DFT results

[transition-state theory on RPBE//r2SCAN+rVV10] fluorine-passivated Si(100)-2×1 surface with one fluorine atom on each dimer atom, etch step CF3(g) → CF3 (on the site's neighbour Si), with none of the surface's bonds parted (the first reaction of CF3• near the Si-Si back bond of (*Si)2(*SiF)SiF), computational cell spanning 1.18 nm² in the surface plane (remark: r2SCAN+rVV10 missed its lab check on barriers; another bond may react more easily; semilocal DFT tends to lower or remove radicals' barriers): log10 of the rate of crossing the barrier in s⁻¹ (from the gas at 1 Torr, per free site, 25 °C) = -16.2, log10 of the rate of crossing the barrier in s⁻¹ (from the gas at 1 Torr, per free site, 250 °C) = -8.7, log10 of the rate of crossing the barrier in s⁻¹ (from the gas at 1 Torr, per free site, 600 °C) = -4.5
[optB88-vdW on rev-vdW-DF2 geometries] bare Ni(111), ordered monolayer of the phosphonic acid C11H23O3P (R-PO(OH)2 → RPO3H* + ½ H2, R = undec-10-enyl), 3.85 molecules per nm², 1 per cell (remark: not checked against measurements): reaction energy per molecule (from the uncoated surface and the gas, negative if favourable) = -2.70 eV
[PBEsol on r2SCAN geometries] hafnium(IV) carbide [No. 225], vacancy-assisted silver migration, substitutional on the C site, paired with V_C (remark: the same calculation in r2SCAN missed its lab check): activation energy of diffusion at a fixed vacancy concentration = 3.52 eV
[PBEsol on r2SCAN geometries] WC [P-6m2], Ga migration by the vacancy mechanism, on C's site, paired with a vacancy of C (remark: the same calculation in r2SCAN missed its lab check): activation energy of diffusion at a fixed vacancy concentration = 2.77 eV
[HSE06 hybrid DFT] gallium monophosphide, Cd_Ga–Cd_Ga center, ground-state structure at each charge state q (remark: not checked against measurements): change in formation energy at a hydrostatic volume change of -1.5% (charge -1, Fermi level at the valence band top) = 148 meV, change in formation energy at a hydrostatic volume change of +1.5% (charge -1, Fermi level at the valence band top) = -146 meV, change in formation energy at -2% biaxial strain in the (001) plane in the most favourable orientation (charge -1, Fermi level at the valence band top) = 25 meV, change in formation energy at +2% biaxial strain in the (001) plane in the most favourable orientation (charge -1, Fermi level at the valence band top) = -429 meV, change in formation energy at -1% strain under uniaxial stress along [110] in the most favourable orientation (charge -1, Fermi level at the valence band top) = -78 meV, change in formation energy at +1% strain under uniaxial stress along [110] in the most favourable orientation (charge -1, Fermi level at the valence band top) = -110 meV
[PBE0-D3(BJ)/SMD//B3LYP-D4] aqueous cleavage of the Si-H bond of Si(OH)-H on an edge of a ten-atom cage cut from silicon and capped with H, as on a (100) face (a cluster model of silicon) by water (helped by NH3), microsolvated by 3 extra waters, 1 mol/L etchant, associative route (remark: this method missed its lab check): Gibbs energy of the reactant complex relative to the separated reactants (25 °C) = 5.4 kJ/mol, Gibbs energy of the first transition state relative to the separated reactants (Si-O forms and H transfer, 25 °C) = 41.8 kJ/mol, Gibbs energy of the first intermediate relative to the separated reactants (adduct, 25 °C) = 35.7 kJ/mol, Gibbs energy of the second intermediate relative to the separated reactants (with the bond broken and a new group on the center, 25 °C) = 45.5 kJ/mol, Gibbs energy of the third transition state relative to the separated reactants (H transfer, 25 °C) = 44.7 kJ/mol, Gibbs energy of the product complex relative to the separated reactants (25 °C) = -61.2 kJ/mol
[r2SCAN+rVV10] Sn substituting for Al at the coincidence interface of Al-terminated θ-CuAl2(001) with two sheets of graphene, one solute atom per 1.08 nm², matched at 3:20 surface cells, rotated by 15°, graphene strained by 3.5% and -0.4% (remark: not checked against measurements; an idealized interface, with no sites tried inside the graphene): free-surface segregation energy from a substitutional site in bulk CuAl2 (negative if bound) (solute on the CuAl2 fracture surface) = -0.81 eV
[r2SCAN meta-GGA] Mo3Al [No. 223], isolated [100] wire in vacuum, 0.56 nm in diameter,, 8 atoms per unit cell, composition Al2Mo6: mean change in bond length on relaxing from the ideal cut = -4.4 %, largest distance between nuclei across the wire = 4.3 Å
[DD-r2SCAN] gallium mononitride, In_Ga–N_i center, spin magnetic moments of 1 and 2 μB in charge states +2 and +1, respectively (remark: the pair isn't bound at some charges; such values missed their lab check): relaxation energy (charge +2, from the geometry of charge +1) = 0.80 eV, Huang Rhys factor (charge +2, from the geometry of charge +1) = 22, effective phonon energy (charge +2, along the +2/+1 configuration coordinate) = 33 meV, relaxation energy (charge +1, from the geometry of charge +2) = 1.04 eV, Huang Rhys factor (charge +1, from the geometry of charge +2) = 24, effective phonon energy (charge +1, along the +2/+1 configuration coordinate) = 39 meV
[r2SCAN meta-GGA] InGaZnO4 (amorphous, quench rate = 270 K/ps), Ga atom (bonded to 4 O; 3.21 Å from the defect) at an O vacancy with one H 3.6 Å away (charge -1; as H on metal; the missing O was bonded to 2 In and 1 Ga; the metals nearest to the vacant site are Zn at 1.5 Å, In at 1.9 Å, Zn at 2.1 Å, Zn at 2.6 Å and Ga at 3.0 Å) (remark: not checked against measurements; a learned potential made the glass; metals trap two of the electrons, and in HSE06 such forms are almost never as stable as charge +1; includes a lasting rearrangement of the glass; without the cell's charged background, about 0.2 eV higher per unit of positive charge; with the core hole its sign may differ): initial-state Ga 1s binding-energy shift (relative to its element's mean in the defect-free film) = 0.10 eV, initial-state Ga 1s binding-energy shift (relative to the same atom without the defect) = -0.01 eV
[LAK on r2SCAN geometries] amorphous In-Ga-Zn oxide (In:Ga:Zn = 1:2:1), O atom (bonded to 1 In, 1 Ga and 1 Zn at 1.81 to 2.10 Å), defect-free, quenched sample 8 (remark: such values missed their lab check; a learned potential made the glass; the sign means little, as η is near 1): quadrupole coupling C_Q of ¹⁷O = -2.94 MHz
[ωB97M-V/SMD//B3LYP-D4] first intermediate along the reaction coordinate for breaking the Si-N bond of Si(NHSiH3)2(NH2)-NHSiH3 (a cluster representing silicon nitride) with H2F3⁻ in aqueous medium, 3 further explicit waters, etchant at 1 mol/L, associative path; at this point: adduct: Si-N Wiberg bond order (bond to the leaving group) = 0.72, intrinsic atomic orbital charge on the central Si = 1.73 e, intrinsic atomic orbital charge on the leaving N = -1.16 e, Si-F Wiberg bond order (new bond) = 0.43
[HSE06 hybrid DFT] alpha-Al2O3 [R-3c], Nb on Al's site, charge 0, spin 1, about C3 symmetry, nucleus: O with 3 Al at 1.84 to 2.01 Å and 1 Nb at 2.12 Å, 2.12 Å from the atom with the most spin, mean of 3 alike: isotropic ¹⁷O hyperfine coupling a = -1.04 MHz, axial ¹⁷O hyperfine coupling b (A∥ = a + 2b) = -1.29 MHz, quadrupole coupling eQVzz/h of ¹⁷O = 2.64 MHz, field-gradient asymmetry η = 0.50, net spin on the atom (in its Voronoi cell) = 0.045 electrons, net p spin on the atom (in its PAW sphere) = 0.007 electrons
[GGA-PBEsol] monolayer AgGaP2S6 with a CuInP2S6-type structure, undistorted form, lattice and atoms fully relaxed (remark: not checked against measurements; it has no polar well): energy relative to the polar form = 0.0 meV per 10-atom cell
[HSE06 hybrid DFT] an O vacancy near the interface of Hf0.5Zr0.5O2/SiO2 on Si(001), 2.7 Å into the amorphous Hf0.5Zr0.5O2 from interface 2, the first interface of SiO2 with Hf0.5Zr0.5O2, at a site bonded to 1 Hf + 2 Zr (remark: one site in one model; shallow levels aren't counted; includes a wider rearrangement of the stack; a lower structure may be missing): stable charge with the Fermi level at the VBM of Si = 2 e, stable charge with the Fermi level at the CBM of Si = 0.00 e
[r2SCAN ΔSCF on r2SCAN+rVV10 geometries] hydroxylated (001) face of monoclinic-phase HfO2 bearing 7.6 bridging OH groups per square nanometer, Hf atom (in C4H12HfN2; bonded to 2 N, and to 3 O of the surface) of the adsorbed product of the step O-H* + O-Hf(NMe2)3* → (O)2Hf(NMe2)2* + HNMe2 (earlier: Hf(NMe2)4 binds at O-H and loses NMe2 as HNMe2), adsorption density 0.95 nm⁻² (remark: not checked against measurements; the product may have lower forms; less sure for a transition metal in a compound): core-level Hf 4f7/2 binding-energy shift (relative to Hf bonded to 4 N in gaseous Hf(NMe2)4) = 0.68 eV, initial-state part of the Hf 4f7/2 shift (relative to Hf bonded to 4 N in gaseous Hf(NMe2)4) = 1.46 eV, final-state (screening) part of the Hf 4f7/2 shift (relative to Hf bonded to 4 N in gaseous Hf(NMe2)4) = -0.78 eV
[rev-vdW-DF2] bilayer of H-MoSTe (S-Mo-Te from the bottom) sliding from AbA BaB to AbA CbC stacking, atomic planes listed from the bottom, A/B/C for anions and a/b/c for cations (remark: not checked against measurements): lattice constant (fixed at the lone layer's) = 3.342 Å
[HSE06 hybrid DFT] A-lanthanum(III) oxide, point defect Si_La, charge 0, spin 1/2, about Cs symmetry, nucleus: La with 7 O at 2.39 to 2.85 Å, with the most spin, mean of 2 alike (remark: hardly checked against measurements for such a metal; this charge is never the stable one; probably depends on the cell's size; the orbital term is left out, and may be large; the isotropic part lacks core polarization): isotropic ¹³⁹La hyperfine coupling a = 32.5 MHz, axial ¹³⁹La hyperfine coupling b (A∥ = a + 2b) = 10.5 MHz
[r2SCAN meta-GGA] N dangling bond (backed by three Al) near the interface of Al2O3 on Al0.25Ga0.75N(0001), 1.1 Å into the Al0.25Ga0.75N from interface 2, the N face, (000-1), of Al0.25Ga0.75N against Al2O3, total charge 0, reaction: N-H → bare N + H on a nearby anion (remark: one path at one site in one model; only H's modes are counted; not checked against measurements): zero-point correction to the forward barrier (with hydrogen) = -0.150 eV, zero-point correction to the forward barrier (with deuterium) = -0.106 eV, zero-point correction to the reverse barrier (with hydrogen) = -0.143 eV, zero-point correction to the reverse barrier (with deuterium) = -0.101 eV, zero-point correction to the reaction energy (with hydrogen) = -0.007 eV, zero-point correction to the reaction energy (with deuterium) = -0.005 eV
[HISS] an N vacancy with added 2 H near the interface of Si3N4 on Si(001), 3.7 Å into the amorphous Si3N4 from interface 1 (remark: one site in one model; shallow levels aren't counted; the passivant doesn't stay bonded at the defect; the defect moves or rebonds away from this site): stable charge with the Fermi level at the VBM of Si = 1 e, stable charge with the Fermi level at the CBM of Si = -1 e
[ωB97X-D3(BJ)] saddle point for the gas-phase IrCl3 + SiH2Cl2 → Ir(SiHCl2)Cl2 + HCl silylation reaction, reaction path with spin multiplicity 3, step 1 of 2: magnitude of the imaginary frequency = 155 cm-1, Ir-H distance (additional bond between the two reactants) = 1.63 Å, Ir-H Mayer bond order (additional bond between the two reactants) = 0.59, total Hirshfeld charge on the first reactant's atoms = -0.09 e, net spin population on the first reactant's atoms = 1.98
[RPBE//rev-vdW-DF2] SiBr4(ads) → SiBr3(ads) + Br(ads) on tetragonal MoSi2(110) (Mo/Si termination) (remark: the barrier may be too low, as DFT didn't follow the whole path): activation barrier from the adsorbed reactant = 0.30 eV, energy of the transition state relative to the gas-phase reactant = -0.65 eV
[rev-vdW-DF2] SiH3SiH2SiH2(ads) on Mo3Si(110) (Si-term., 3.7 N(CH3)2/nm² preadsorbed), 1.35 nm² of surface per periodic cell (remark: the layer rearranges into a higher form than its reference, and a lower one may exist; the search may have missed a lower arrangement of the layer): net Bader charge on the adsorbate = -0.53 e, work function change on adsorption = 0.46 eV, highest harmonic wavenumber of the adsorbate = 2175 cm-1
[rev-vdW-DF2] clean Ag(111) single-crystal surface, ordered monolayer of the carboxylic acid C7H6O2 (R-COOH → RCOO* + ½ H2, R = phenyl), Γ = 4.63 molecules nm⁻², 2/cell (remark: this kind of calculation missed its lab check; such changes were mostly too negative): change in work function on coating = -0.79 eV
[rev-vdW-DF2] cleavage of CH3CHC* into CH2CHC* and H* on the Al/Cu-terminated (101) surface of θ-phase CuAl2 (remark: this method missed its lab check): activation barrier from the adsorbed reactant = 1.38 eV
[GGA-PBEsol] isolated Al adatom on Ti(0001) under 1.5% biaxial tensile strain (remark: not checked against measurements): hopping diffusion barrier in the easiest direction = 0.070 eV
[HSE06 hybrid DFT] interstitial-type O defect near the boundary of non-crystalline HfO2 on non-crystalline InGa3Zn2O8, 5.9 Å into the amorphous InGa3Zn2O8 from interface 1, bonded to 1 Ga + 1 O + 1 Zn at charge 0, bonded to 3 Ga at charge -2 (remark: one site in one model; a metastable level; includes a wider rearrangement of the stack; the defect moves or rebonds away from this site; not converged with the cell's size; its depth differs with its charge; this method missed its lab check): transition level above valence band of amorphous InGa3Zn2O8 (-1/-2) = 1.26 eV, transition level below conduction band of amorphous InGa3Zn2O8 (-1/-2) = 1.60 eV, transition level above valence band of amorphous HfO2 (-1/-2) = 0.88 eV, transition level below conduction band of amorphous HfO2 (-1/-2) = 4.67 eV
[r2SCAN-D4/SMD//B3LYP-D4] aqueous cleavage of the Si-Si bond of SiF2-Si on an edge of a ten-atom cage cut from silicon and capped with H, as on a (100) face (a cluster model of silicon) by acid hydrolysis with H3O⁺, 1 M etchant, 3 more waters treated explicitly, associative channel, distinct from the lowest-lying path found (remark: this method missed its lab check; rough, as a constrained structure stands in for a saddle; probably too high, as the hydronium must stay beside the bond): Gibbs energy barrier at 25 °C (largest rise from the reactants or any minimum reached first) = 135.0 kJ/mol
[r2SCAN+rVV10] polar orthorhombic (Pca21) Hf0.5Zr0.5O2 with Al on 12.5% of the cation sites and Mo on 6.25% of the cation sites, stress-free, one quasi-random Hf13Zr13Al4Mo2O64 cell, uniform polarization reversal through the tetragonal structure (remark: not checked against measurements; the tetragonal structure is distorted; the reversed state isn't stable): barrier to reach the tetragonal phase = 12.8 meV per formula unit
[HSE06 hybrid DFT] interstitial H near the Si(001)/Si2N2O interface, 4.5 Å from interface 2 in a-Si2N2O, bonded to 1 N for q = +1 and to 1 N for q = -1 (remark: one site in one model; one charge is only metastable; its rebonding leaves an atom further out short of a bond; the H stays a proton, with its electrons on the stack's own atoms; its depth differs with its charge; this method missed its lab check): transition level above valence band of Si (+1/-1) = 1.69 eV, transition level below conduction band of Si (+1/-1) = -0.57 eV, transition level above valence band of amorphous Si2N2O (+1/-1) = 3.32 eV, transition level below conduction band of amorphous Si2N2O (+1/-1) = 1.69 eV, transition level above valence band of Si (0/-1) = -0.65 eV, transition level below conduction band of Si (0/-1) = 1.77 eV
[RPBE//rev-vdW-DF2] bond-breaking step Ir(CH2CHCH2)(CO)3* → Ir(CH2CCH2)(CO)3* + hydrogen adatom on iridium (211) with a preadsorbed CO density of 7.7 nm⁻², 1.82 nm² of surface per periodic cell (remark: the top lies below the separated reactants or products): energy of the transition state relative to the gas-phase reactant = 0.85 eV, energy of the transition state less that on the clean surface, both relative to the gas = 2.52 eV
[rev-vdW-DF2] amorphous SiO2 with 4.1 OH/nm², band of the Si-O stretch of OH bonded to Si (mixed with the bend of OH bonded to Si; motion of the slab's own bonds; the higher in wavenumber of 2 such; one mode per cell) at the reacting site before the step O-H* + SiMe3(NMe2) → O-SiMe2(NMe2)* + CH4, cell covering 1.5 square nanometres (remark: not checked against measurements; one small patch, and a learned potential made the glass): infrared intensity (per cell, field normal to the surface) = 0.0 km/mol